Relaxed structures from a DFT study of interstitial Cr in InAl3P4 (P-43m)

They can include metastable forms and reference structures, such as a clean host or a free molecule. Learned potentials proposed many of the starting structures, and made any amorphous part.

A periodic cell (Al18CrIn6P24, charge +4, atomic moments summing to 1.9 μB), relaxed in r2SCAN:
49
Lattice="-5.5794 -5.5794 5.5794 -5.5794 5.5794 5.5794 -5.5794 0 -11.1589" pbc="T T T"
P -7.055 -1.432 -9.663
P -7.112 1.433 -7.002
Al -8.386 -2.774 -5.733
In -5.49 0.114 -5.67
Al -8.419 2.803 -5.576
P -9.7 -4.099 -4.087
P -7.06 -1.469 -4.094
P -9.747 1.479 -4.139
Al -11.355 -2.779 -2.786
Cr -8.384 -2.777 -2.779
Al -8.384 0.173 -2.778
Al -11.177 2.803 -2.807
Al -2.779 0.009 -2.749
Al -5.594 2.804 -2.75
P -7.071 -4.099 -1.465
P -9.707 -1.475 -1.459
P -15.278 -1.436 -1.458
P -12.613 1.44 -1.498
P -4.102 -1.424 -1.409
P -7.022 1.478 -1.415
P -9.737 4.076 -1.417
In -5.577 0.01 0.024
Al -8.346 2.804 0.024
In -11.27 0.114 0.109
Al -8.381 -2.777 0.179
P -12.61 -1.498 1.441
P -9.737 -4.141 1.525
P -7.022 -1.423 1.489
P -9.655 1.436 1.45
P -4.148 1.479 1.461
P -7.064 4.149 1.479
Al -5.595 -2.78 2.801
Al -13.964 -0.154 2.803
Al -8.344 0.013 2.831
Al -2.842 0.013 2.772
Al -10.994 2.801 2.81
Al -5.595 2.793 2.8
P -7.053 -4.074 4.138
P -9.709 -1.437 4.104
P -4.163 -1.425 4.112
P -7.038 1.479 4.141
In -5.716 5.48 5.468
Al -8.411 -2.782 5.592
In -5.606 0.012 5.573
Al -8.353 2.796 5.593
In -11.042 -0.099 5.709
P -7.081 -1.421 7.01
P -9.714 1.505 7.048
Al -8.406 0.008 8.351

A periodic cell (Al18CrIn6P24, atomic moments summing to 3.4 μB), relaxed in r2SCAN with forces of up to 0.16 eV/Å left:
49
Lattice="-5.5794 -5.5794 5.5794 -5.5794 5.5794 5.5794 -5.5794 0 -11.1589" pbc="T T T"
P -7.033 1.429 -7.047
P -9.703 4.104 -7.027
Al -8.369 -2.774 -5.582
In -5.565 0 -5.591
Al -8.37 2.704 -5.58
P -9.717 -4.125 -4.106
P -7.022 -1.454 -4.135
P -9.71 1.426 -4.116
P -12.622 4.098 -4.098
Al -11.19 -2.8 -2.791
Al -5.57 -2.778 -2.801
Al -8.351 -0.003 -2.793
Al -2.801 -0.003 -2.796
Al -11.127 2.778 -2.792
P -7.013 -4.103 -1.46
P -9.69 -1.482 -1.489
P -4.118 -1.452 -1.453
P -12.598 1.457 -1.477
P -7.026 1.463 -1.469
P -9.687 4.123 -1.463
Al -8.365 -2.788 -0.01
Cr -13.944 -0.013 -0.005
In -11.055 0.012 -0.006
In -5.576 0.002 -0.002
In -0.1 0.015 -0.002
Al -8.348 2.803 -0.013
P -9.696 -4.122 1.442
P -12.61 -1.476 1.444
P -7.038 -1.452 1.449
P -9.669 1.481 1.463
P -4.128 1.464 1.462
P -7.034 4.137 1.457
Al -11.138 -2.791 2.782
Al -5.585 -2.777 2.794
Al -13.926 0.02 2.823
Al -8.357 -0.003 2.79
Al -2.805 -0.003 2.786
Al -5.596 2.79 2.791
P -7.067 -4.098 4.108
P -4.132 -1.455 4.127
P -9.704 -1.442 4.117
P -7.04 1.46 4.129
Al -8.388 -2.775 5.585
In -11.159 0 5.577
In -5.594 -0.002 5.578
Al -8.371 2.792 5.585
P -7.049 -1.456 7.035
P -9.723 1.475 7.032
Al -8.39 0.019 8.331

A periodic cell (Al18CrIn6P24, charge -2, atomic moments summing to 2.6 μB), relaxed in r2SCAN:
49
Lattice="-5.5794 -5.5794 5.5794 -5.5794 5.5794 5.5794 -5.5794 0 -11.1589" pbc="T T T"
P -7.057 -1.471 -9.673
Al -8.377 0.016 -8.352
P -7.05 1.476 -7.022
Al -8.367 -2.768 -5.582
In -11.154 0.007 -5.568
In -5.58 0.009 -5.602
Al -8.375 2.866 -5.579
P -9.708 -4.13 -4.133
P -12.616 -1.448 -4.116
P -7.022 -1.444 -4.132
P -9.695 1.473 -4.135
Al -11.173 -2.81 -2.799
Al -5.576 -2.784 -2.804
Al -8.359 0.017 -2.812
Al -2.785 -0.002 -2.806
Al -11.15 2.769 -2.782
P -7.015 -4.12 -1.464
P -9.676 -1.474 -1.492
P -4.116 -1.451 -1.461
P -7.027 1.458 -1.461
P -9.7 4.128 -1.469
P -12.608 1.447 -1.449
Al -8.355 -2.788 -0.018
Cr -13.941 -0.037 -0.008
In -11.079 -0.045 0.021
In -5.577 -0.001 -0.007
Al -8.37 2.801 -0.023
P -9.686 -4.127 1.434
P -7.046 4.125 1.437
P -12.556 -1.478 1.517
P -7.037 -1.447 1.454
P -9.68 1.469 1.456
P -4.13 1.455 1.453
Al -11.132 -2.793 2.78
Al -5.582 -2.784 2.799
Al -13.915 -0.01 2.782
Al -8.369 0 2.798
Al -5.604 2.784 2.791
P -7.057 -4.113 4.118
P -9.684 -1.457 4.134
P -4.132 -1.448 4.125
P -7.05 1.452 4.14
P -4.181 4.103 4.054
Al -8.365 -2.78 5.598
In -11.153 -0.009 5.574
Al -8.379 2.791 5.594
In -5.652 5.539 5.552
P -9.722 1.464 7.038
Al -8.406 -0.01 8.37

A periodic cell (Al18CrIn6P24, charge -2, atomic moments summing to 3.3 μB), relaxed in r2SCAN:
49
Lattice="-5.5794 -5.5794 5.5794 -5.5794 5.5794 5.5794 -5.5794 0 -11.1589" pbc="T T T"
P -7.031 1.437 -7.037
Al -8.368 -2.739 -5.583
In -5.566 -0.016 -5.595
Al -8.366 2.761 -5.584
P -9.722 -4.102 -4.118
P -7.021 -1.446 -4.123
P -9.704 1.439 -4.129
P -12.63 4.103 -4.1
Al -11.19 -2.778 -2.787
Al -8.363 -0.003 -2.801
Al -2.791 0.018 -2.8
Al -11.126 2.799 -2.798
Al -5.546 2.766 -2.781
P -7.021 -4.115 -1.465
P -9.684 -1.479 -1.485
P -4.111 -1.45 -1.459
P -12.592 1.481 -1.47
P -7.032 1.457 -1.459
P -9.683 4.122 -1.463
Al -8.354 -2.798 -0.007
Cr -13.944 -0.001 -0.004
In -11.065 -0.018 -0.007
In -5.577 0.011 -0.009
In -0.092 -0.017 -0.007
Al -8.348 2.792 -0.003
P -9.693 -4.125 1.438
P -7.041 -1.446 1.449
P -7.032 4.135 1.45
P -12.598 -1.483 1.475
P -9.685 1.478 1.459
P -4.132 1.453 1.455
Al -5.592 -2.788 2.784
Al -13.943 0.004 2.802
Al -8.363 0.02 2.791
Al -2.795 -0.004 2.796
Al -11.147 2.793 2.79
Al -5.613 2.765 2.777
P -7.057 -4.101 4.116
P -9.697 -1.447 4.118
P -4.136 -1.45 4.115
P -7.045 1.454 4.14
P -4.141 4.092 4.102
Al -8.391 -2.788 5.581
In -11.153 0.016 5.573
In -5.587 -0.015 5.586
Al -8.382 2.781 5.584
P -7.054 -1.454 7.036
P -9.716 1.463 7.044
Al -8.373 0.001 8.358

A periodic cell (Al18CrIn6P24, charge +6), relaxed in r2SCAN:
49
Lattice="-5.5794 -5.5794 5.5794 -5.5794 5.5794 5.5794 -5.5794 0 -11.1589" pbc="T T T"
P -7.056 -1.424 -9.658
P -7.124 1.427 -6.992
Al -8.403 -2.801 -5.777
In -5.476 0.133 -5.69
Al -8.426 2.81 -5.577
P -9.756 1.479 -4.151
P -9.665 -4.068 -4.055
P -7.105 -1.51 -4.054
P -4.176 1.432 -4.048
Al -11.395 -2.797 -2.802
Cr -8.382 -2.769 -2.778
Al -2.78 0.01 -2.751
Al -8.385 0.215 -2.775
Al -11.177 2.812 -2.817
Al -5.591 2.812 -2.74
P -7.105 -4.067 -1.497
P -9.665 -1.517 -1.496
P -15.272 -1.425 -1.455
P -12.595 1.434 -1.507
P -4.106 -1.414 -1.4
P -7.013 1.48 -1.401
P -9.747 4.071 -1.41
In -5.566 0.02 0.036
Al -8.34 2.813 0.024
In -11.281 0.128 0.123
Al -8.363 -2.8 0.223
P -12.599 -1.506 1.433
P -9.642 1.43 1.441
P -7.01 -1.415 1.491
P -4.147 1.49 1.471
P -7.07 4.16 1.476
Al -5.594 -2.798 2.8
Al -13.963 -0.187 2.799
Al -8.34 0.012 2.839
Al -2.846 0.012 2.765
Al -10.954 2.783 2.824
Al -5.596 2.799 2.801
P -7.062 -4.067 4.134
P -9.706 -1.432 4.102
P -4.177 -1.418 4.112
P -7.042 1.492 4.133
In -5.756 5.455 5.431
Al -8.415 -2.787 5.593
In -5.62 0.022 5.561
Al -8.35 2.795 5.592
In -11.001 -0.124 5.746
P -7.077 -1.413 7.002
P -9.702 1.512 7.052
Al -8.405 0.008 8.352

A periodic cell (Al18CrIn6P24, charge +6, atomic moments summing to 2.9 μB), relaxed in r2SCAN:
49
Lattice="-5.5794 -5.5794 5.5794 -5.5794 5.5794 5.5794 -5.5794 0 -11.1589" pbc="T T T"
P -7.045 -1.421 -9.663
P -7.114 1.438 -7.006
Al -8.373 -2.787 -5.724
In -5.502 0.1 -5.677
Al -8.413 2.799 -5.582
P -9.697 -4.102 -4.092
P -7.052 -1.479 -4.094
P -9.741 1.487 -4.124
Al -11.344 -2.79 -2.793
Cr -8.383 -2.783 -2.78
Al -2.781 0.01 -2.765
Al -8.392 0.121 -2.781
Al -11.18 2.808 -2.798
Al -5.587 2.789 -2.758
P -7.07 -4.101 -1.462
P -9.718 -1.488 -1.459
P -12.6 1.436 -1.49
P -15.278 -1.427 -1.449
P -4.092 -1.42 -1.408
P -7.054 1.48 -1.422
P -9.736 4.082 -1.419
In -5.566 0.001 0.005
Al -8.36 2.813 0.027
In -11.259 0.094 0.12
Al -8.391 -2.789 0.162
P -12.614 -1.504 1.444
P -9.746 -4.148 1.516
P -7.044 -1.427 1.509
P -9.657 1.447 1.456
P -4.146 1.49 1.479
P -7.065 4.153 1.477
Al -5.564 -2.771 2.797
Al -13.962 -0.154 2.803
Al -8.357 0.018 2.835
Al -2.826 0.007 2.773
Al -11.003 2.8 2.818
Al -5.589 2.822 2.799
P -7.067 -4.065 4.12
P -9.732 -1.429 4.1
P -4.146 -1.421 4.119
P -7.044 1.499 4.141
In -5.703 5.503 5.468
Al -8.414 -2.766 5.555
In -5.603 -0.018 5.574
Al -8.347 2.815 5.607
In -11.049 -0.08 5.71
P -7.106 -1.43 7.02
P -9.696 1.507 7.055
Al -8.398 0.013 8.362

A periodic cell (Al18CrIn6P24, charge -1, atomic moments summing to 3.1 μB), relaxed in r2SCAN:
49
Lattice="-5.5794 -5.5794 5.5794 -5.5794 5.5794 5.5794 -5.5794 0 -11.1589" pbc="T T T"
P -7.031 1.435 -7.037
Al -8.367 -2.745 -5.583
In -5.565 -0.011 -5.592
Al -8.369 2.748 -5.584
P -9.717 -4.112 -4.115
P -7.018 -1.447 -4.125
P -9.706 1.437 -4.125
P -12.634 4.1 -4.097
Al -11.184 -2.797 -2.791
Al -5.57 -2.782 -2.797
Al -8.355 0.001 -2.799
Al -2.795 0.006 -2.8
Al -11.134 2.783 -2.792
P -7.015 -4.115 -1.463
P -9.68 -1.483 -1.488
P -4.115 -1.448 -1.456
P -12.598 1.472 -1.471
P -7.029 1.461 -1.464
P -9.689 4.116 -1.461
Al -8.355 -2.793 -0.011
Cr -13.946 0.008 -0.004
In -11.06 -0.016 -0.014
In -5.578 0.003 -0.008
In -0.101 -0.013 0
Al -8.351 2.798 -0.008
P -9.695 -4.122 1.436
P -7.039 -1.445 1.449
P -12.602 -1.471 1.469
P -9.681 1.472 1.455
P -4.132 1.457 1.456
P -7.032 4.14 1.454
Al -11.136 -2.794 2.783
Al -5.587 -2.783 2.79
Al -13.94 0.005 2.816
Al -8.36 0.009 2.791
Al -2.802 0 2.793
Al -5.602 2.784 2.789
P -7.06 -4.106 4.116
P -4.137 -1.451 4.118
P -9.698 -1.443 4.115
P -7.041 1.456 4.139
P -4.14 4.106 4.109
Al -8.386 -2.782 5.584
In -11.152 0.002 5.574
In -5.588 -0.01 5.583
Al -8.379 2.786 5.587
P -7.046 -1.461 7.033
P -9.718 1.463 7.04
Al -8.375 0 8.345

A periodic cell (Al18CrIn6P24, charge +1, atomic moments summing to 3.7 μB), relaxed in r2SCAN with forces of up to 0.15 eV/Å left:
49
Lattice="-5.5794 -5.5794 5.5794 -5.5794 5.5794 5.5794 -5.5794 0 -11.1589" pbc="T T T"
P -7.073 -1.473 -9.663
P -7.043 1.451 -7.034
Al -8.38 -2.715 -5.569
In -5.585 0.016 -5.569
Al -8.381 2.737 -5.569
P -9.724 -4.11 -4.109
P -7.03 -1.439 -4.11
P -9.719 1.447 -4.107
Al -11.199 -2.767 -2.771
Al -5.583 -2.776 -2.779
Al -8.359 0.015 -2.782
Al -2.816 0.008 -2.785
Al -11.139 2.811 -2.79
P -9.685 -1.472 -1.477
P -12.616 1.473 -1.454
P -7.04 1.478 -1.452
P -7.033 -4.1 -1.443
P -4.14 -1.438 -1.443
P -9.712 4.128 -1.433
Al -8.365 -2.779 0.015
Cr -13.957 0.007 0.007
In -11.05 0.006 0.005
In -5.587 0.022 0.012
In -0.135 0.008 0.009
Al -8.36 2.806 0.011
P -9.708 -4.109 1.454
P -12.615 -1.453 1.471
P -7.041 -1.438 1.463
P -9.685 1.484 1.48
P -4.138 1.48 1.474
P -7.047 4.147 1.467
Al -11.137 -2.792 2.811
Al -5.597 -2.776 2.796
Al -8.366 0.009 2.804
Al -2.819 0.014 2.802
Al -5.622 2.789 2.788
Al -13.955 0.014 2.861
P -7.077 -4.093 4.115
P -9.713 -1.433 4.131
P -4.15 -1.44 4.128
P -7.053 1.473 4.144
P -4.145 4.128 4.129
Al -8.4 -2.773 5.587
In -11.172 0.009 5.585
In -5.598 0.015 5.582
Al -8.396 2.8 5.585
P -7.048 -1.451 7.031
P -9.73 1.476 7.039
Al -8.386 0.014 8.317

A periodic cell (Al18CrIn6P24, charge +3, atomic moments summing to 2.5 μB), relaxed in r2SCAN with forces of up to 0.17 eV/Å left:
49
Lattice="-5.5794 -5.5794 5.5794 -5.5794 5.5794 5.5794 -5.5794 0 -11.1589" pbc="T T T"
P -7.053 -1.434 -9.661
P -7.095 1.442 -6.994
Al -8.402 -2.779 -5.698
In -5.504 0.064 -5.654
Al -8.414 2.799 -5.562
P -9.735 -4.102 -4.108
P -7.027 -1.441 -4.119
P -9.747 1.472 -4.129
Al -11.332 -2.792 -2.8
Cr -8.386 -2.759 -2.772
Al -2.782 0.02 -2.761
Al -8.378 0.132 -2.783
Al -11.177 2.798 -2.794
Al -5.597 2.799 -2.759
P -15.276 -1.443 -1.456
P -12.621 1.452 -1.472
P -7.035 -4.102 -1.439
P -9.75 -1.443 -1.426
P -4.096 -1.421 -1.417
P -7.026 1.472 -1.421
P -9.717 4.087 -1.436
In -5.576 0.008 0.02
Al -8.353 2.797 0.019
Al -8.363 -2.787 0.145
In -11.251 0.065 0.081
P -9.681 1.446 1.449
P -9.736 -4.133 1.501
P -12.625 -1.482 1.458
P -7.027 -1.42 1.487
P -4.146 1.474 1.462
P -7.061 4.146 1.474
Al -5.594 -2.776 2.799
Al -13.965 -0.105 2.799
Al -8.358 0.021 2.817
Al -2.832 0.021 2.786
Al -11.016 2.801 2.819
Al -5.594 2.794 2.799
P -7.044 -4.083 4.14
P -9.703 -1.448 4.102
P -4.161 -1.422 4.115
P -7.043 1.476 4.14
In -5.692 5.485 5.488
Al -8.404 -2.784 5.591
In -5.609 0.01 5.578
Al -8.357 2.8 5.595
In -11.06 -0.093 5.675
P -7.087 -1.42 7.021
P -9.719 1.496 7.041
Al -8.402 0.02 8.363

A periodic cell (Al18CrIn6P24, charge +5, atomic moments summing to 1.3 μB), relaxed in r2SCAN with forces of up to 0.11 eV/Å left:
49
Lattice="-5.5794 -5.5794 5.5794 -5.5794 5.5794 5.5794 -5.5794 0 -11.1589" pbc="T T T"
P -7.057 -1.428 -9.662
P -7.121 1.435 -7.013
Al -8.394 -2.792 -5.734
In -5.488 0.115 -5.688
Al -8.41 2.813 -5.579
P -9.696 -4.102 -4.079
P -7.064 -1.471 -4.088
P -9.737 1.502 -4.135
Al -11.355 -2.787 -2.792
Cr -8.384 -2.77 -2.78
Al -2.784 0.005 -2.756
Al -8.384 0.175 -2.778
Al -11.184 2.806 -2.804
P -7.075 -4.104 -1.474
P -9.703 -1.48 -1.464
P -15.276 -1.427 -1.455
P -12.609 1.438 -1.49
P -4.102 -1.42 -1.41
P -7.026 1.501 -1.42
P -9.739 4.074 -1.421
In -5.591 0.002 0.013
Al -8.353 2.81 0.026
In -11.27 0.114 0.125
Al -8.37 -2.796 0.181
P -12.608 -1.495 1.44
P -9.742 -4.144 1.516
P -7.021 -1.427 1.491
P -9.646 1.44 1.463
P -4.147 1.49 1.463
P -7.064 4.154 1.476
Al -11.169 -2.771 2.82
Al -5.592 -2.794 2.804
Al -13.962 -0.161 2.802
Al -8.34 0.005 2.836
Al -2.846 0.005 2.77
Al -10.996 2.794 2.816
Al -5.592 2.806 2.803
P -7.066 -4.078 4.125
P -9.71 -1.434 4.103
P -4.167 -1.425 4.116
P -7.039 1.492 4.143
In -5.726 5.478 5.462
Al -8.41 -2.782 5.584
In -5.596 0.003 5.586
Al -8.36 2.798 5.595
In -11.028 -0.102 5.714
P -7.085 -1.423 7.012
P -9.703 1.503 7.06
Al -8.401 0.004 8.356

A periodic cell (Al18CrIn6P24, charge +5, atomic moments summing to 2.4 μB), relaxed in r2SCAN:
49
Lattice="-5.5794 -5.5794 5.5794 -5.5794 5.5794 5.5794 -5.5794 0 -11.1589" pbc="T T T"
P -7.048 -1.43 -9.658
P -7.117 1.441 -7.014
Al -8.381 -2.78 -5.729
In -5.502 0.111 -5.677
In -11.16 -0.004 -5.572
Al -8.41 2.809 -5.577
P -9.7 -4.098 -4.091
P -7.054 -1.472 -4.092
P -9.744 1.496 -4.141
Al -11.353 -2.775 -2.801
Cr -8.384 -2.778 -2.779
Al -2.78 0.007 -2.75
Al -8.382 0.161 -2.78
Al -11.177 2.805 -2.799
Al -5.593 2.803 -2.761
P -7.071 -4.098 -1.461
P -9.711 -1.476 -1.463
P -15.276 -1.431 -1.455
P -12.605 1.437 -1.494
P -4.091 -1.422 -1.402
P -7.024 1.496 -1.416
P -9.737 4.083 -1.414
In -5.6 -0.005 0.007
Al -8.35 2.809 0.025
In -11.258 0.111 0.114
Al -8.382 -2.78 0.176
P -12.607 -1.49 1.437
P -9.743 -4.145 1.518
P -7.02 -1.425 1.494
P -9.648 1.442 1.46
P -4.138 1.488 1.467
P -7.065 4.149 1.486
Al -5.595 -2.785 2.804
Al -13.962 -0.153 2.803
Al -8.344 -0.007 2.834
Al -2.843 -0.002 2.769
Al -10.997 2.802 2.821
Al -5.588 2.798 2.804
P -7.057 -4.078 4.129
P -9.722 -1.435 4.102
P -4.162 -1.43 4.11
P -7.055 1.49 4.139
In -5.716 5.482 5.472
Al -8.413 -2.784 5.568
Al -8.359 2.8 5.613
In -11.043 -0.096 5.709
P -7.101 -1.42 6.997
P -9.711 1.503 7.061
Al -8.405 0.006 8.353

A periodic cell (Al18CrIn6P24, charge +3, atomic moments summing to 2.7 μB), relaxed in r2SCAN with forces of up to 0.11 eV/Å left:
49
Lattice="-5.5794 -5.5794 5.5794 -5.5794 5.5794 5.5794 -5.5794 0 -11.1589" pbc="T T T"
Al -8.215 0.155 -8.183
P -6.949 1.559 -6.903
Al -8.32 -2.812 -5.544
In -11.156 -0.022 -5.541
In -5.54 0.017 -5.499
Al -8.379 2.847 -5.521
In -11.137 5.568 -5.526
P -9.722 -4.091 -4.097
P -12.625 -1.447 -4.077
P -7.033 -1.427 -4.083
P -9.737 1.481 -4.122
Al -8.41 0.016 -2.791
Al -5.617 -2.81 -2.735
Al -11.119 -2.732 -2.737
Al -13.92 0.036 -2.724
Al -2.798 -0.008 -2.73
Al -11.186 2.767 -2.726
P -7.143 1.591 -1.521
P -7.06 -4.128 -1.428
P -15.29 -1.444 -1.445
P -9.661 -1.42 -1.387
P -12.595 1.446 -1.399
P -9.746 4.162 -1.447
P -4.146 -1.459 -1.307
In -5.772 0.185 -0.143
Al -8.341 -2.807 0.029
Al -8.425 2.858 0.041
In -11.136 0.014 0.054
P -9.673 -4.095 1.536
P -6.92 -1.457 1.497
P -12.622 -1.402 1.49
Cr -4.159 -1.403 1.466
P -1.548 -1.449 1.506
P -4.122 1.347 1.503
P -9.689 1.483 1.513
P -7.033 4.139 1.501
Al -11.15 -2.718 2.797
Al -13.971 0.021 2.812
Al -8.368 -0.005 2.818
Al -5.572 2.796 2.807
Al -5.702 -2.917 2.967
P -4.093 -1.453 4.077
P -6.963 1.393 4.093
P -9.687 -1.443 4.186
P -7.1 -4.187 4.252
Al -8.247 2.667 5.487
Al -8.379 -2.785 5.648
In -11.193 0.027 5.587
P -9.708 1.546 7.071

A periodic cell (Al18CrIn6P24, charge +3, atomic moments summing to 2.7 μB), relaxed in r2SCAN with forces of up to 0.15 eV/Å left:
49
Lattice="-5.5794 -5.5794 5.5794 -5.5794 5.5794 5.5794 -5.5794 0 -11.1589" pbc="T T T"
P -7.021 -1.424 -9.715
P -7.077 1.459 -6.94
In -5.417 -0.163 -5.759
Al -8.536 2.946 -5.751
Al -8.4 -2.751 -5.619
P -9.623 1.444 -4.163
Cr -7.025 1.45 -4.197
P -9.711 -4.11 -4.149
P -12.6 -1.435 -4.106
P -7.045 -1.346 -4.149
Al -11.18 -2.804 -2.796
Al -5.565 -2.749 -2.791
Al -2.817 -0.016 -2.8
Al -11.172 2.786 -2.835
Al -8.488 -0.127 -2.679
P -6.997 1.445 -1.562
P -9.613 4.046 -1.582
P -7.046 -4.108 -1.502
P -4.102 -1.465 -1.475
P -12.609 1.476 -1.459
P -9.778 -1.517 -1.406
Al -8.371 -2.793 -0.014
In -11.158 0.028 -0.015
In -5.521 -0.04 -0.014
Al -8.353 2.775 -0.035
P -9.807 -4.119 1.437
P -12.611 -1.533 1.42
P -7.064 -1.429 1.419
P -9.712 1.477 1.43
P -4.122 1.481 1.44
P -7.063 4.149 1.391
Al -5.603 -2.777 2.744
Al -13.941 0.024 2.735
Al -5.616 2.809 2.732
Al -2.83 -0.02 2.787
Al -8.335 0.06 2.77
Al -11.009 -2.645 2.902
P -7.082 -4.088 4.065
P -4.147 -1.471 4.085
P -7.002 1.491 4.126
P -9.626 -1.349 4.179
In -5.635 -5.515 5.545
In -5.577 -0.041 5.523
Al -8.344 -2.774 5.584
In -11.168 0.058 5.577
Al -8.353 2.807 5.57
P -9.706 1.5 7.006
Al -8.367 0.062 8.322
P -9.794 -1.341 9.593

A periodic cell (Al18CrIn6P24, charge +2, atomic moments summing to 3.1 μB), relaxed in r2SCAN:
49
Lattice="-5.5794 -5.5794 5.5794 -5.5794 5.5794 5.5794 -5.5794 0 -11.1589" pbc="T T T"
P -9.693 -1.446 -7.004
P -7.07 1.477 -7.042
In -5.693 -0.07 -5.671
Al -8.373 -2.796 -5.56
In -11.168 -0.007 -5.566
Al -8.409 2.783 -5.575
In -11.101 5.521 -5.495
P -9.712 -4.109 -4.102
P -12.616 -1.438 -4.097
P -7.052 -1.449 -4.096
P -9.73 1.458 -4.12
Al -11.178 -2.791 -2.784
Al -5.595 -2.794 -2.795
Al -2.817 -0.074 -2.785
Al -13.949 -0.002 -2.761
Al -8.412 0.003 -2.798
Al -11.182 2.776 -2.781
Al -5.722 2.784 -2.796
P -7.041 -4.142 -1.471
P -9.742 -1.44 -1.464
P -9.713 4.119 -1.455
P -4.137 -1.494 -1.444
P -7.099 1.441 -1.434
P -12.633 1.46 -1.439
Al -8.396 -2.789 -0.103
In -5.536 0.045 -0.078
In -11.191 -0.003 -0.001
Al -8.416 2.787 0.017
P -9.767 -4.144 1.425
P -7.006 -1.451 1.431
P -12.664 -1.441 1.44
P -1.481 -1.456 1.474
P -9.741 1.447 1.454
P -4.174 1.432 1.49
P -7.059 4.093 1.467
Cr -8.394 -2.799 2.787
Al -5.483 -2.791 2.804
Al -13.978 -0.001 2.792
Al -2.805 -0.004 2.802
Al -8.392 0.065 2.799
Al -5.607 2.785 2.821
P -7.043 1.448 4.149
P -4.143 4.123 4.119
P -7.014 -4.135 4.184
P -9.763 -1.46 4.182
Al -8.364 2.783 5.595
Al -8.391 -2.79 5.703
In -11.247 0.042 5.658
P -9.689 1.431 7.034

A periodic cell (Al18CrIn6P24, charge -1, atomic moments summing to 3 μB), relaxed in r2SCAN with forces of up to 0.14 eV/Å left:
49
Lattice="-5.5794 -5.5794 5.5794 -5.5794 5.5794 5.5794 -5.5794 0 -11.1589" pbc="T T T"
P -7.08 1.446 -7.06
In -5.567 0.029 -5.654
Al -8.41 -2.793 -5.624
Al -8.408 2.775 -5.6
P -9.786 -4.176 -4.192
P -7.029 -1.413 -4.189
P -9.749 1.455 -4.154
Al -11.223 -2.789 -2.816
Cr -8.408 -2.791 -2.792
Al -5.598 -2.794 -2.797
Al -8.404 0.032 -2.808
Al -2.83 0 -2.809
Al -11.194 2.774 -2.813
Al -5.622 2.775 -2.802
P -4.15 -1.453 -1.467
P -12.65 1.45 -1.478
P -7.066 1.457 -1.458
P -9.739 4.09 -1.479
P -7.033 -4.181 -1.414
P -9.787 -1.41 -1.426
Al -8.405 -2.792 0.017
In -11.249 0.03 0.042
In -5.616 -0.008 -0.023
Al -8.406 2.78 -0.014
P -9.745 -4.131 1.448
P -12.66 -1.488 1.445
P -1.499 -1.464 1.449
P -7.067 -1.445 1.443
P -9.735 1.45 1.447
P -4.163 1.452 1.428
P -7.08 4.112 1.45
Al -5.616 -2.786 2.77
Al -13.987 -0.039 2.773
Al -8.401 0.002 2.775
Al -2.834 0.002 2.765
Al -5.615 2.774 2.769
P -7.079 -4.115 4.092
P -9.729 -1.469 4.092
P -4.165 -1.448 4.097
P -7.073 1.456 4.111
P -4.15 4.111 4.092
In -5.664 5.527 5.509
Al -8.405 -2.795 5.559
In -11.142 -0.056 5.61
In -5.614 -0.003 5.557
Al -8.405 2.787 5.564
P -7.08 -1.446 7.004
P -9.731 1.463 7.029
Al -8.402 0 8.352

A periodic cell (Al18CrIn6P24, charge +1, atomic moments summing to 3.6 μB), relaxed in r2SCAN:
49
Lattice="-5.5794 -5.5794 5.5794 -5.5794 5.5794 5.5794 -5.5794 0 -11.1589" pbc="T T T"
P -9.711 -1.449 -7.011
P -7.067 1.466 -7.038
Al -8.387 -2.799 -5.568
In -5.67 -0.075 -5.645
Al -8.394 2.779 -5.569
In -11.111 5.506 -5.5
P -4.2 1.396 -4.168
P -9.716 -4.115 -4.102
P -7.068 -1.47 -4.101
P -12.623 -1.449 -4.105
P -9.727 1.452 -4.121
Al -11.18 -2.793 -2.779
Al -5.599 -2.796 -2.789
Al -2.813 -0.058 -2.78
Al -13.957 -0.003 -2.77
Al -8.404 -0.004 -2.793
Al -11.18 2.769 -2.782
Al -5.656 2.791 -2.791
P -7.06 -4.123 -1.464
P -9.736 -1.448 -1.455
P -7.083 1.455 -1.455
P -9.713 4.107 -1.465
P -4.147 -1.483 -1.442
P -12.637 1.456 -1.443
In -5.542 0.066 -0.058
Al -8.398 -2.786 -0.041
In -11.187 -0.003 0.002
Al -8.404 2.783 0.008
P -7.001 -1.41 1.415
P -1.487 -1.471 1.482
P -12.647 -1.449 1.45
P -9.736 1.453 1.455
P -4.143 1.456 1.482
P -7.059 4.095 1.465
Cr -8.391 -2.799 2.791
Al -5.544 -2.787 2.809
Al -13.972 -0.004 2.795
Al -8.391 0.045 2.8
Al -2.809 -0.004 2.802
Al -5.602 2.784 2.809
P -7.048 1.456 4.143
P -4.132 4.109 4.12
P -7.006 -4.179 4.186
P -9.778 -1.412 4.184
Al -8.383 -2.785 5.64
In -5.599 -0.004 5.589
Al -8.38 2.785 5.592
In -11.245 0.062 5.655
P -9.701 1.453 7.052
